Computed values

DFT-r2SCAN run on tetragonal Hf₃Si₂ in #127, dilute C-on-Si substitution (remark: with a chemical potential of -1.33 eV for the replaced atom) finished: heat of solution from its element = 1.08 eV
DFT-r2SCAN run on KSbO3-type La₃Ir₃O₁₁, dilute solid solution of cobalt (remark: it replaces Ir; with a chemical potential of -0.71 eV for the replaced atom) finished: heat of solution from its element = -1.44 eV
DFT-r2SCAN run on tetragonal HfH₂, dilute solid solution of silicon (remark: it replaces Hf; with a chemical potential of -0.38 eV for the replaced atom) finished: heat of solution from its element = 4.01 eV
DFT-r2SCAN run on rock-salt TiC, dilute Hf-on-Ti substitution (remark: with a chemical potential of -1.96 eV for the replaced atom) finished: heat of solution from its element = -1.72 eV
DFT-r2SCAN run on cubic Nb₄Ni₂N in #227, dilute solid solution of copper (remark: it replaces Ni; with a chemical potential of -0.68 eV for the replaced atom) finished: heat of solution from its element = -0.32 eV
DFT-r2SCAN run on TiAl3 in I4/mmm, dilute Ge solute (remark: it replaces Al; with a chemical potential of -0.34 eV for the replaced atom) finished: heat of solution from its element = -0.26 eV
DFT-r2SCAN run on hexagonal YSi₂, dilute B-on-Si substitution (remark: with a chemical potential of 0.0 eV for the replaced atom) finished: heat of solution from its element = 0.13 eV
DFT-r2SCAN run on Heusler Co₂FeGe, dilute B-on-Ge substitution (remark: with a chemical potential of -0.39 eV for the replaced atom) finished: heat of solution from its element = 0.96 eV
DFT-r2SCAN run on monoclinic Ti₃Se₄ in #12, dilute solid solution of aluminum (remark: it replaces Ti; with a chemical potential of -1.29 eV for the replaced atom) finished: heat of solution from its element = 0.00 eV
DFT-r2SCAN run on orthorhombic WFeB in #62, dilute solid solution of manganese (remark: it replaces Fe; with a chemical potential of 0.0 eV for the replaced atom) finished: heat of solution from its element = -0.18 eV
DFT-r2SCAN run on hexagonal WRu₃ in #187, dilute solid solution of copper (remark: it replaces W; with a chemical potential of 0.0 eV for the replaced atom) finished: heat of solution from its element = -0.04 eV
DFT-r2SCAN run on rock-salt VN in #225, dilute solid solution of ruthenium (remark: it replaces V; with a chemical potential of -1.42 eV for the replaced atom) finished: heat of solution from its element = 2.66 eV
DFT-r2SCAN run on α-CuInSe₂, dilute solid solution of platinum (remark: it replaces In; with a chemical potential of -1.78 eV for the replaced atom) finished: heat of solution from its element = 0.55 eV
DFT-r2SCAN run on CaPtAl in Pnma, dilute Mn solute (remark: it replaces Al; with a chemical potential of -0.78 eV for the replaced atom) finished: heat of solution from its element = 0.16 eV
DFT-r2SCAN run on Ni2Si in Pnma, dilute Sn solute (remark: it replaces Si; with a chemical potential of -1.27 eV for the replaced atom) finished: heat of solution from its element = 0.64 eV
DFT-r2SCAN run on L10-ordered MnGa, dilute solid solution of aluminum (remark: it replaces Ga; with a chemical potential of -0.36 eV for the replaced atom) finished: heat of solution from its element = -0.56 eV
DFT-r2SCAN run on C49 TiSi₂, dilute solid solution of molybdenum (remark: it replaces Ti; with a chemical potential of -1.64 eV for the replaced atom) finished: heat of solution from its element = -0.31 eV
DFT-r2SCAN run on CsCl-type RhAl, dilute solid solution of strontium (remark: it replaces Al; with a chemical potential of -2.33 eV for the replaced atom) finished: heat of solution from its element = 1.97 eV
DFT-r2SCAN run on B2 ScAu, dilute solid solution of aluminum (remark: it replaces Au; with a chemical potential of -1.28 eV for the replaced atom) finished: heat of solution from its element = -0.79 eV
DFT-r2SCAN run on V8C7 in P4332, dilute Ba solute on V's site (remark: with a chemical potential of -1.21 eV for the replaced atom) finished: heat of solution from its element = 8.07 eV
DFT-r2SCAN run on cubic AlTi₇N₈ in #225, dilute solid solution of scandium (remark: it replaces Al; with a chemical potential of -2.23 eV for the replaced atom) finished: heat of solution from its element = -4.40 eV
r2SCAN+rVV10 run on tetragonal InBi in #129, dilute solid solution of magnesium (remark: it replaces In; with a chemical potential of -0.05 eV for the replaced atom) finished: heat of solution from its element = -0.13 eV
DFT-r2SCAN run on YbAuIn in P-62m, dilute Al solute (remark: it replaces In; with a chemical potential of -0.51 eV for the replaced atom) finished: heat of solution from its element = -0.41 eV
DFT-r2SCAN run on L10 CoPt in P4/mmm, dilute Bi solute (remark: it replaces Co; with a chemical potential of -0.1 eV for the replaced atom) finished: heat of solution from its element = 1.28 eV
DFT-r2SCAN run on ε-Fe₅Al₈, dilute solid solution of tin (remark: it replaces Al; with a chemical potential of -0.25 eV for the replaced atom) finished: heat of solution from its element = 1.28 eV
DFT-r2SCAN run on η-Fe₅Si₃, dilute solid solution of molybdenum (remark: it replaces Fe; with a chemical potential of -0.16 eV for the replaced atom) finished: heat of solution from its element = -0.14 eV
r2SCAN+rVV10 run on Bi-II, dilute solid solution of copper (remark: it replaces Bi) finished: heat of solution from its element = 1.00 eV, change of volume = -12.4 Å³ per solute atom
DFT-r2SCAN run on cubic TiW₃ in #225, dilute solid solution of tellurium (remark: it replaces W; with a chemical potential of -0.11 eV for the replaced atom) finished: heat of solution from its element = 0.75 eV
r2SCAN+rVV10 run on orthorhombic PdSe₂, dilute solid solution of vanadium (remark: it replaces Pd; with a chemical potential of -0.94 eV for the replaced atom) finished: heat of solution from its element = -1.56 eV
DFT-r2SCAN run on tetragonal Ta₃B₂ in #127, dilute solid solution of silicon (remark: it replaces B; with a chemical potential of -1.85 eV for the replaced atom) finished: heat of solution from its element = -1.15 eV
DFT-r2SCAN run on cubic Co₈RhS₈ in #225, dilute solid solution of copper (remark: it replaces Co; with a chemical potential of 0.0 eV for the replaced atom) finished: heat of solution from its element = 0.48 eV
DFT-r2SCAN run on orthorhombic Pd₃B in #62, dilute solid solution of sulfur (remark: it replaces B; with a chemical potential of -0.56 eV for the replaced atom) finished: heat of solution from its element = -0.18 eV